Formula; Symmetry; Case; Functional; Remark; Result
FePdSb4; P21/c; -; DFT (r2SCAN); doubtful: it includes the strain energy of another functional's geometry; formation energy per atom 0.0 eV/atom
CuZn2GaTe4; I-42m, no. 121; Br(Te), substituted fraction x = 1/16; PBEsol+D3(BJ); doubtful: it includes the strain energy of another functional's geometry; ΔE_sub 0.1 eV
Ba2CoZnN; P4/mmm; Ir substituting for Co, 1 in 6; optB88-vdW; doubtful: it includes the strain energy of another functional's geometry; ΔE_sub -0.7 eV
CaRhBi; Pnma, no. 62; -; rev-vdW-DF2; -; density of states within about 0.4 eV of the Fermi energy 0.640 states/eV per atom